DFT results

## untwisted (0°) bilayer of MgCl$_2$ atop GaS with the bottom-to-top stacking sequence AbbA CaB, stacking written from the bottom layer up, anion sites capitalized, lattice mismatch fully accommodated by strain
r2SCAN+rVV10 results
remark: not checked against measurements
energy relative to AbbA BcA stacking: 0.59 meV per unit cell
interlayer spacing between the facing atomic planes: 3.177 Å
electrostatic potential step (vacuum above minus below): 90.8 mV
interlayer shear mode of rigid layers: 18.0 cm-1
interlayer breathing mode of rigid layers: 36.1 cm-1
electron transfer from the lower layer to the upper: -2.40 ×10¹² cm⁻²